Calculated properties

formula & symmetry & system & theory & remark & result \\
\hline
F-covered amorphous SiO$_2$ (4.1 F atoms/nm²) & - & etch step (*O)SiF3 + Cl(g) → *O• + SiClF3(g) (Cl• breaking the last Si-O back bond, from the Si side; once the site has reacted with 1 HF), at a site where one Si atom starts bonded to F at 1.56, F at 1.56, F at 1.57, O at 1.60 Å, 1.45 nm² cell & HSE06-D3(BJ)//r2SCAN+rVV10 & not checked against measurements; one patch of a glass that a learned potential made; one site of one small amorphous model; the surface is metastable, as it has a lower form; without the halogen atom's spin-orbit coupling & E$_{ads}$ before reaction (negative = bound) -0.17 eV; reaction energy from the separated reactants to the separated products 1.34 eV; reaction energy from the separated reactants to the adsorbed products, before desorption 0.93 eV \\
dissociation of adsorbed BH$_2$OC(CH$_3$)(CHC(CH$_3$)(O)) into acac* and BH$_2$* on Rh(100) & - & acac: acetylacetonate & r2SCAN+rVV10//rev-vdW-DF2 & the same calculation in rev-vdW-DF2 missed its lab check; further bonds break past the saddle & transition-state level on the energy profile, with the gas-phase reactant as zero -1.99 eV \\
Ir(111)-(2×2) with 0.25 ML of O in fcc sites & - & C atom (in C4CrO4; bonded to O and Cr; one of 3 alike) of reacted Cr(CO)6 (split into C4CrO4 (on Ir), CO2 (with O from the slab, with no bond to the surface) and CO (on Ir)), coverage 0.98 per nm² & RPBE ΔSCF on r2SCAN+rVV10 geometries & not checked against measurements; other products may be lower & C 1s BE shift (adsorbate-free surface WF added, ref. C bound to O and Cr in Cr(CO)$_6$ gas) -2.24 eV \\
MgZn7Se8 & F-43m & Cr on Mg's site, an ordered alloy & r²SCAN & - & nearest-neighbor Cr-Se distance (charge state -1) 2.53 Å; Cr displacement from the ideal lattice site, charge state -1 0.01 Å \\
monolayer PtSe2 on a polar monolayer of CuGaP2Se6 & - & √3×√3 on 1×1 cells, rotated by 30°, the polar layer strained to fit, as the polar layer's dipole switches from away from PtSe2 to toward it & optB86b-vdW & not checked against measurements; sensitive to the choice of valence shells & ΔE -1.18 meV Å⁻² \\
surface reaction (CH$_3$)$_3$CNH$_2$_ads → CH$_3$C(CH$_2$)(CH$_3$)NH$_2$_ads + H_ads on Mo(110) with 2.9 × 10¹⁴ cm⁻² of preadsorbed (CH$_3$)$_3$CN & - & 1.75 nm² cell & harmonic transition-state theory on r2SCAN+rVV10//rev-vdW-DF2 & the same calculation in rev-vdW-DF2 missed its lab check on clean surfaces' barriers; may be too fast, as any rise to the separated fragments isn't counted & log10 of the rate constant of the forward reaction in s⁻¹ at 200 °C 5.7; log10 of the rate constant of the forward reaction in s⁻¹ at 300 °C 6.8; log10 of the rate constant of the forward reaction in s⁻¹ at 400 °C 7.6; decadic logarithm of the reactive sticking coefficient at 300 °C in the absence of blocking by the layer -6.9 \\
gaseous C2F3 & - & name: trifluorovinyl radical & binary-encounter-Bethe (BEB) theory on G0W0 levels//ωB97X-D3(BJ) & this method missed its lab check & peak total electron-impact ionisation cross-section 6.77 Å² \\
vitreous Zn$_2$SiO$_4$ & - & reaction Si-O + NH3 → Si-NH2 + H-O of one molecule with one Si-O bond, at one 1.6 Å bond picked for a low transition state, with the attacked Si bonded to 4 O, and the leaving O to 1 Si and 1 Zn at an angle of 109° to the bond & rev-vdW-DF2 on r2SCAN+rVV10 geometries & barely checked against measurements; a learned potential made the glass; other bonds change too; probably about 0.2 eV too low, to judge by coupled cluster on molecules; the search is unsure in glasses with a metal; includes the molecule's move from another atom, where it may react more easily; leaves out any barrier to the bond's final parting & energy barrier relative to the most stable pre-reaction complex at the bond 1.06 eV \\
the aqueous cleavage of the Sn-O bond of Sn(CH3)(OH)2-OSn(OH)2CH3 (a cluster model of a tin-oxo resist) by HF with H3O⁺ & - & 3 further explicit waters, etchant at 1 mol/L, its parts already together, a path on which the metal first binds the new group & PBE0-D3(BJ)/SMD//B3LYP-D4 & this method missed its lab check; includes the metal's uptake of water; the metal may hold too few waters; forms with a further bridge, which can be much lower, were left out & G(intermediate) − G(separated reactants) at 25 °C (bond intact, new non-aqua ligand on the metal) -79.8 kJ/mol; ΔG(TS2, Sn–O cleavage + H transfer) vs. separated reactants at 25 °C -43.3 kJ/mol; free energy of the product complex with respect to the isolated reactants at 25 °C -66.6 kJ/mol \\
NiCp(NO) adsorbed on Ni/Si-terminated NiSi(111) precovered with 2.6 N(CH3)2 per nm² & - & 1.16 nm² cell & rev-vdW-DF2 & the layer rearranges into a higher form than its reference, and a lower one may exist; an adsorbed state may be short-lived & sum of net atomic Bader charges over the adsorbate -1.92 e; work function shift upon adsorption -0.08 eV; wavenumber of the stiffest harmonic adsorbate mode 3173 cm-1 \\
the gas-phase oxygen transfer TaHCp2 + N2O → TaH(O)Cp2 + N2 & - & - & ωB97X-D3(BJ) & - & entropy of activation at 298 K and 1 bar (singlet pathway, from separated reactants) -175.6 J/(mol K); zero-point energy of the singlet transition state relative to the separated reactants 3.9 kJ/mol \\
amorphous In-Ga oxide (In:Ga = 2:1) & - & O atom (bonded to 4 In; 3.97 Å from the defect) at interstitial H (charge +1; as a hydroxyl; nearest metals Ga at 2.5 Å, In at 2.7 Å, In at 2.8 Å, Ga at 3.1 Å and In at 3.1 Å) & r²SCAN & not checked against measurements; a learned potential made the glass; includes a lasting rearrangement of the glass; without the cell's charged background, about 0.2 eV higher per unit of positive charge; with the core hole its sign may differ & initial-state O 1s core-level binding energy shift relative to the O average in the defect-free film -0.42 eV; O 1s binding energy shift in the initial-state approximation, relative to the same atom without the defect 0.15 eV \\
ZrC & Fm-3m & dissolved Ti, rich limits set by the pure elements or spontaneous vacancies, ignoring other compounds & RPBE on r2SCAN geometries & not checked against measurements & equilibrium activation energy for diffusion by the interstitial mechanism, relative to its most stable site (Zr-rich limit) 8.10 eV; equilibrium activation energy for diffusion by the interstitial mechanism, relative to its most stable site (C-rich limit) 8.98 eV \\
TaC (tantalum carbide) & No. 225 & interstitial Cd diffusion & r²SCAN & not checked against measurements & migration barrier in all three dimensions 2.90 eV; solution energy at the highest saddle point, relative to bulk Cd 15.05 eV; energy of the true interstitial relative to the lowest-energy configuration, in which it occupies a host site 1.20 eV; interstitial migration energy E$_m$ along a path that never takes a substitutional site 1.70 eV \\
H loss from SiH$_3$Cl* to give SiH$_2$Cl* and H* on the Si-terminated (112) facet of tetragonal-phase MoSi$_2$ already carrying 6.5 Br adatoms per nm² & - & 1.24 nm² cell & harmonic transition-state theory on RPBE//rev-vdW-DF2 & the surface itself rearranges; the layer rearranges into a higher form than its reference, and a lower one may exist; the layer has a lower arrangement that the search missed; the barrier may be too high, as the path starts above the reactants' lowest state & log₁₀(k_−1/s⁻¹), reverse step, per site with θ = 1 for each reacting adsorbate, T = 300 °C 4.2 \\
β-Si$_3$N$_4$(0001) surface terminated with 6.0 OH and 6.0 NH per nm² & - & band of the Si-O stretch of OH bonded to Si (4 modes per cell) at the reacting site before the step O-H* + Hf(NMe2)4 → O-Hf(NMe2)3* + HNMe2, 1.5 nm² cell & GGA-PBEsol & not checked against measurements; rough, from few k-points & absolute IR intensity A per cell (E ∥ surface, both directions summed) 650 km/mol \\
O vacancy with added F near the amorphous HfO$_2$/amorphous SiO$_2$ interface & - & 2.7 Å into the amorphous HfO2 from interface 1 & r²SCAN & one site in one model; the glass itself may hold the carrier; includes a wider rearrangement of the stack; the same calculation in HSE06 missed its lab check & +1/-1 CTL referenced to the VBM of amorphous HfO$_2$ 3.98 eV \\
gaseous CFBr2I & - & name: dibromofluoroiodomethane & binary-encounter-Bethe (BEB) theory on G0W0 levels//ωB97X-D3(BJ) & not checked against measurements & electron-impact total ionization cross section (TICS) at 100 eV 15.2 Å²; electron-impact total ionization cross section (TICS) at 200 eV 11.7 Å²; electron-impact total ionization cross section (TICS) at 500 eV 6.72 Å²; electron-impact total ionization cross section (TICS) at 1000 eV 4.04 Å² \\
amorphous Ga-Zn-O with Ga:Zn = 5:1 & - & Ga atom (bonded to 4 O at 1.83 to 1.88 Å), defect-free, quenched sample 4 & r²SCAN & such values missed their lab check; a learned potential made the glass & ⁷¹Ga NMR quadrupolar coupling parameter C_Q -14.4 MHz; EFG asymmetry parameter η 0.65 \\
TiSi$_2$ (titanium disilicide) & No. 70 & random substitution of silicon by zinc, 6.2 per 100 lattice sites, or 9% of the Si sites & GGA-PBEsol & - & RMS atomic displacement from lattice sites 0.05 Å; largest principal strain against the equal-volume perfect lattice in any cell, good to 2 points 0.2 % \\
C & Fd-3m & Sn on C's site next to interstitial C, charge -1, Cs symmetry, local vibrational mode: the 2nd highest of 5 found about its light atoms & HSE06 at r2SCAN's lattice & the defect has a further local mode, which wasn't calculated & harmonic wavenumber 1660 cm-1 \\
Si/Ti-terminated Ti$_5$Si$_3$(0001) with O at the transition state for inward diffusion & - & the most weakly bound atom of an adsorbed layer of 10.4 O atoms/nm² (5 per cell), with the others left on the surface, between its most stable site on the surface and that up to 2.15 Å deep & rev-vdW-DF2 & the saddle leads to a state with another adatom moved & signed vertical distance of O above the clean slab's top atoms -0.08 Å; nearest-neighbor O–Si distance 1.71 Å; nearest-neighbor O–Ti distance 1.88 Å; nearest-neighbor O–O distance between this atom and the rest of the layer 2.35 Å; QTAIM charge of O -1.39 e \\
tetragonal SrTiO3 & I4/mcm & Cu on Ti's site, net spin 1 μB at charge 0 and 2 μB at charge -1, in a metastable form at charge 0 & DD-r2SCAN & may be a broken-symmetry spin state; depends on the cell's size; may include a distortion of the host itself; such values missed their lab check & E$_{rel}$ (q = 0, from the q = -1 geometry) 0.57 eV; electron–phonon coupling strength (Huang–Rhys factor) in charge state 0, from the geometry of charge state -1 12; effective vibrational energy ħΩ of the charge 0 state along the 0/-1 configuration coordinate 29 meV; effective vibrational energy ħΩ of the charge -1 state along the 0/-1 configuration coordinate 33 meV \\
ferroelectric lithium niobate & - & Au interstitial defect ($\mathrm{Au_{i}}$) & DD-RSH-CAM & a lower state may be missing; spin-orbit coupling matters here, and is left out; less sure for a partly filled d or f shell; an unsure finite-size correction; the guest may have taken a host atom's site; this method missed its lab check & (5+/3+) level relative to the valence band maximum 2.34 eV; (5+/3+) level's depth below the conduction band minimum 3.85 eV \\